* amorphous SiO2 of ordinary density, built by bond switching, reaction Si-O + H2O → Si-OH + H-O of one molecule with one Si-O bond, at one 1.62 Å bond picked for a low transition state, with the attacked Si bonded to 4 O, and the leaving O to 2 Si at an angle of 122° to the bond: rev-vdW-DF2 on r2SCAN+rVV10 geometries (remark: barely checked against measurements; the glass is a bond-switching model; probably about 0.2 eV too low, to judge by coupled cluster on molecules; the attacked bond doesn't fully break) transition-state energy (relative to the free gas and the empty glass) 0.33 eV, activation barrier (from the molecule's lowest state beside the bond) 0.84 eV
* amorphous Si3N4 with 4.3 NH2 and 4.3 NH per nm², reaction N-[C4H8O]* + Hf(NMe2)4 → N-Hf(NMe2)3* + [C4H8O]NMe2* (Hf(NMe2)4 = tetrakis(dimethylamido)hafnium) at a full inhibitor layer of butanal (bound by butanal → C4H8O*; 0.9 per nm²), 1.16 nm² cell: r2SCAN+rVV10 (remark: not checked against measurements; its edge-sharing tetrahedra may be unusually reactive; one patch of a glass that a learned potential made; the slab has a lower form) transition-state energy (relative to the separated reactants) 1.19 eV, activation barrier (from the adsorbed state) 2.38 eV, reaction energy (from the separated reactants to the adsorbed products) -0.34 eV
* bare W(110) slab, reaction WCl5 → WCl4* + Cl* at a full inhibitor layer of aniline (bound by aniline → C6H6N* + ½ H2; 2.0 per nm²), lateral cell area: 1.48 nm²: optB88-vdW//r2SCAN+rVV10 (remark: not checked against measurements; from a constrained structure, not a true saddle; the inhibitors move aside, over an unknown barrier) transition-state energy (relative to the separated reactants) -3.47 eV, activation barrier (from the adsorbed state) 0.51 eV
* bare Ru(0001), reaction Hf(NEtMe)4 → Hf(NEtMe)3* + NEtMe* (Hf(NEtMe)4 = tetrakis(ethylmethylamido)hafnium) at a full inhibitor layer of 3-hexyne (bound by hexyne → C6H9* + ½ H2; 3.2 per nm²), 1.57 nm² cell: optB88-vdW//r2SCAN+rVV10 (remark: not checked against measurements; from a constrained structure, not a true saddle; the inhibitors move aside, over an unknown barrier) transition-state energy (relative to the separated reactants) 3.71 eV, activation barrier (from the adsorbed state) 4.77 eV, shift of the transition-state energy by the inhibitor (inhibited less uninhibited surface, each at its best site) 6.02 eV